Crystal  Space group  Method  Result
Ga4GeSb2Se  I-42m  r²SCAN  formation energy -0.27 eV per atom
(11-20) CsMo3Cl7 surface  #163  r2SCAN+rVV10  surface energy 0.22 J/m²